First-principles data

## Ca₄Hf₃Te₁₂Zr (P1̄)
HSE06 hybrid DFT results
remark: doubtful: it includes the strain energy of another functional's geometry
ΔH_mix relative to CaHfTe₃ (Pnma) and CaZrTe₃ (Pnma): -0.164 meV per atom